silver replacing aluminum at a Σ5 (310)[001] symmetrical tilt boundary in CsCl-structured RuAl, 3.55 solutes per nm² of boundary by r²SCAN + Landauer transport (remark: this method missed its lab check on pure metals' clean boundaries; the functionals differ widely on the added resistance; may not be converged) => Δγ_GB (specific resistance change from the clean GB) 0.19 fΩ m², RA product 2.59 fΩ m², average probability of electron reflection 77.2 %, G/A (Landauer) 0.2984 ×10¹⁵ S/m²
interstitial O at the hcp Ru (12 -10 -2 3)/(-4 -6 10 13) asymmetric 53° boundary, site 2 of 161, sorted from most to least stable with an ML potential, 0.77 solute atoms nm⁻² by r²SCAN + Landauer transport (remark: this method missed its lab check on pure metals' clean boundaries) => Δγ_GB (specific resistance change from the clean GB) 0.015 fΩ m², RA product 0.802 fΩ m², ⟨R⟩ from the (12 -10 -2 3) grain side 52.4 %, ⟨R⟩ from the (-4 -6 10 13) grain side 59.5 %, G/A (Landauer) 0.6979 ×10¹⁵ S/m²
S at the Σ3 (112)[1-10] symmetric tilt grain boundary in fcc Cu, substituting for Cu, 1.6 solute atoms per nm² by LAK + Landauer transport (remark: the same calculation in r2SCAN missed its lab check on pure metals' clean boundaries; may not be converged) => Δγ_GB (specific resistance change from the clean GB) 0.261 fΩ m², RA product 0.370 fΩ m², average probability of electron reflection 29.4 %, G/A (Landauer) 0.7939 ×10¹⁵ S/m²
interstitial C at the asymmetric 48.9° grain boundary (1 -4 0)/(-10 -2 7) (Σ51) in bcc Mo, site ranked 3 of 123 from the most stable by a learned potential, 0.81 solute atoms per nm² by PBEsol + Landauer transport (remark: the same calculation in r2SCAN missed its lab check on pure metals' clean boundaries) => Δγ_GB (specific resistance change from the clean GB) 0.031 fΩ m², RA product 1.01 fΩ m², mean electron reflection probability for incidence from the (1 -4 0) grain 57.0 %, mean electron reflection probability for incidence from the (-10 -2 7) grain 54.8 %, G/A (Landauer) 0.5522 ×10¹⁵ S/m²
interstitial N at the Σ3 (112)[1-10] symmetric tilt grain boundary in L12 Al3Sc, 0.61 solute atoms per nm² by r²SCAN + Landauer transport (remark: this method missed its lab check on pure metals' clean boundaries; may not be converged) => Δγ_GB (specific resistance change from the clean GB) 0.12 fΩ m², RA product 1.90 fΩ m², average probability of electron reflection 51.7 %, G/A (Landauer) 0.2719 ×10¹⁵ S/m²
Σ3 (112)[1-10] symmetric tilt grain boundary of CsCl-structured NiAl with substitutional Ta on Al sites, 2.49 solutes per nm² of boundary by PBEsol + Landauer transport (remark: the same calculation in r2SCAN missed its lab check on pure metals' clean boundaries; may not be converged) => Δγ_GB (specific resistance change from the clean GB) 0.375 fΩ m², RA product 0.656 fΩ m², average probability of electron reflection 40.8 %, G/A (Landauer) 0.6217 ×10¹⁵ S/m²
C solutes at the asymmetric Σ75 52.2° (3 -4 0)/(2 -11 10) interface in fcc Ir, energetically lowest configuration sampled, 3.61 solute atoms per square nanometre by LAK + Landauer transport (remark: the same calculation in r2SCAN missed its lab check on pure metals' clean boundaries) => Δγ_GB (specific resistance change from the clean GB) 0.081 fΩ m², RA product 0.697 fΩ m², mean electron reflection probability for incidence from the (3 -4 0) grain 58.5 %, mean electron reflection probability for incidence from the (2 -11 10) grain 57.8 %, G/A (Landauer) 0.8334 ×10¹⁵ S/m²
Al substituting for Co at the Σ3 (112)[1-10] symmetric tilt grain boundary in fluorite CoSi2, 2.89 solutes per nm² of boundary by LAK + Landauer transport (remark: the same calculation in r2SCAN missed its lab check on pure metals' clean boundaries; the solute changed the boundary's structure; may not be converged) => Δγ_GB (specific resistance change from the clean GB) -0.19 fΩ m², RA product 1.61 fΩ m², average probability of electron reflection 56.5 %, G/A (Landauer) 0.3511 ×10¹⁵ S/m²
interstitial N at the (211) twin boundary in θ-CuAl2, 2.71 solute atoms per nm² by LAK + Landauer transport (remark: the same calculation in r2SCAN missed its lab check on pure metals' clean boundaries; may include another fault beside the boundary; may not be converged) => Δγ_GB (specific resistance change from the clean GB) 0.118 fΩ m², RA product 1.07 fΩ m², average probability of electron reflection 49.8 %, G/A (Landauer) 0.4675 ×10¹⁵ S/m²
Cu-decorated Σ3(111)/[1-10] coherent twin GB in fcc-Rh, substitutional (Rh replaced), solute loading 1.33 atoms per nm² by LAK + Landauer transport (remark: the same calculation in r2SCAN missed its lab check on pure metals' clean boundaries; may not be converged) => Δγ_GB (specific resistance change from the clean GB) 0.0598 fΩ m², RA product 0.127 fΩ m², average probability of electron reflection 22.1 %, G/A (Landauer) 1.743 ×10¹⁵ S/m²
P substituting for Si at the (011) twin boundary in C54 TiSi2, 3.53 solute atoms per nm², with a the shortest axis and c the longest by r²SCAN + Landauer transport (remark: this method missed its lab check on pure metals' clean boundaries; the solute hardly binds there; the solute's site lies off the boundary plane; may not be converged) => Δγ_GB (specific resistance change from the clean GB) 0.172 fΩ m², RA product 0.998 fΩ m², average probability of electron reflection 37.9 %, G/A (Landauer) 0.3798 ×10¹⁵ S/m²
Mo replacing Si at a (110) twin boundary in NiSi (MnP-type), 2.94 solutes per nm² of boundary by PBEsol + Landauer transport (remark: the same calculation in r2SCAN missed its lab check on pure metals' clean boundaries; may not be converged) => Δγ_GB (specific resistance change from the clean GB) 0.84 fΩ m², RA product 1.98 fΩ m², average probability of electron reflection 55.0 %, G/A (Landauer) 0.2772 ×10¹⁵ S/m²